Computed values

amorphous Al57Zn37Si6 oxide; r2SCAN (remark: a learned potential made the glass); static dielectric constant 9.465
a-Se61As30Te9; r2SCAN (remark: a learned potential made the glass); static dielectric constant 13.739
a-HfO2–Ta2O5 (77.3 mol% HfO2, 22.7 mol% Ta2O5); r2SCAN (remark: a learned potential made the glass); static dielectric constant 20.059
a-Se55Si37Ge8; r2SCAN (remark: a learned potential made the glass); static dielectric constant 8.544
amorphous Si55H31N14 at 1.885 g/cm³; r2SCAN (remark: a learned potential made the glass); static dielectric constant 8.595
a-Al2O3–SiO2–MgO (39.9 mol% Al2O3, 35 mol% SiO2, 25.2 mol% MgO); r2SCAN (remark: a learned potential made the glass); static dielectric constant 7.936
a-Se47Te30Ge23; r2SCAN+rVV10 (remark: a learned potential made the glass); static dielectric constant 12.8
a-HfO2–SiO2–Al2O3–ZrO2 (57.8 mol% HfO2, 29.9 mol% SiO2, 7 mol% Al2O3, 5.3 mol% ZrO2); r2SCAN (remark: a learned potential made the glass); static dielectric constant 11.730
a-Ga2O3–In2O3–WO3 (56.4 mol% Ga2O3, 14.5 mol% In2O3, 29.1 mol% WO3); r2SCAN (remark: a learned potential made the glass); static dielectric constant 10.930
a-In2O3–ZnO–Al2O3 (61.5 mol% In2O3, 29.1 mol% ZnO, 9.4 mol% Al2O3); r2SCAN (remark: a learned potential made the glass); static dielectric constant 14.825
a-Ta2O5-Nb2O5 (molar ratio 54:46); r2SCAN (remark: a learned potential made the glass); static dielectric constant 19.479
a-Zr0.53La0.47O1.07N0.46; r2SCAN (remark: a learned potential made the glass); static dielectric constant 26.436
a-Si22B18O37.8N22.2; r2SCAN (remark: a learned potential made the glass); static dielectric constant 4.983
amorphous Si66H34 at 2.218 g/cm³; r2SCAN (remark: a learned potential made the glass); static dielectric constant 13.383
amorphous Al48Li35Si17 oxide; r2SCAN (remark: a learned potential made the glass); static dielectric constant 7.742
a-ZrO2–Ta2O5–HfO2–La2O3 (45.8 mol% ZrO2, 19.6 mol% Ta2O5, 23.5 mol% HfO2, 11.1 mol% La2O3); r2SCAN (remark: a learned potential made the glass); static dielectric constant 21.291
a-In2O3-SnO2 (molar ratio 44.9:55.1); r2SCAN (remark: a learned potential made the glass); static dielectric constant 15.357
a-TiO2–SiO2–Nb2O5 (62.4 mol% TiO2, 31.7 mol% SiO2, 5.8 mol% Nb2O5); r2SCAN (remark: a learned potential made the glass); static dielectric constant 14.883
amorphous Hf39Al26Ba21Y14 oxide; r2SCAN (remark: a learned potential made the glass); static dielectric constant 15.656
amorphous Si55Ge34Ca11 oxide; r2SCAN (remark: a learned potential made the glass); static dielectric constant 5.521
a-Si0.51Ca0.49O0.77N0.49; r2SCAN (remark: a learned potential made the glass); static dielectric constant 11.506
amorphous Ge35As26Se39; r2SCAN (remark: a learned potential made the glass); static dielectric constant 15.213
amorphous In64Zn23W13 oxide; r2SCAN (remark: a learned potential made the glass); static dielectric constant 17.220
a-SiO2-GeO2 (molar ratio 68:32); r2SCAN (remark: a learned potential made the glass); static dielectric constant 4.197
a-GeO2–Ta2O5 (66.7 mol% GeO2, 33.3 mol% Ta2O5); r2SCAN (remark: a learned potential made the glass); static dielectric constant 11.511
amorphous Sb38Ga12Se50; r2SCAN (remark: a learned potential made the glass); static dielectric constant 21.360
amorphous Al67Li33 oxide; r2SCAN (remark: a learned potential made the glass); static dielectric constant 8.250
a-Ca0.5Si0.5O0.81N0.46; r2SCAN (remark: a learned potential made the glass); static dielectric constant 11.175
amorphous Hf83Y12Si5 oxide; r2SCAN (remark: a learned potential made the glass); static dielectric constant 18.501
amorphous Zn52Ga48 oxide; r2SCAN (remark: a learned potential made the glass); static dielectric constant 12.631
a-La0.48Hf0.25Al0.17Mg0.1O0.98N0.4; r2SCAN (remark: a learned potential made the glass); static dielectric constant 21.658
amorphous Al69Zr17Mg14 oxide; r2SCAN (remark: a learned potential made the glass); static dielectric constant 11.855